{"compound": "isolated neutral Xe–Lu diatomic system", "system": "unrestricted formalism, lowest electronic state obtained", "method": "scalar-relativistic Hartree-Fock", "remark": "unlike r2SCAN's", "net number of unpaired spins at a separation of 0.4 Å": 3, "net number of unpaired spins at a separation of 1.3 Å": 3}
{"compound": "monoclinic HfO₂", "space_group": "P2₁/c", "system": "Re dopant on a Hf site, total magnetization (μB): 3 for q = -2, 2 for q = -3, metastable minimum for q = -3", "method": "DD-r²SCAN", "remark": "one charge is never the lowest (negative U); the spin is unsure; such barriers missed their lab check, and real ones can be far lower", "classical electron trapping barrier from configuration-coordinate potential energy curves, defect charge -2 before capture [eV]": 0.05, "ΔE_b for e⁻ capture (Marcus), initial charge state -2 [eV]": 0.05}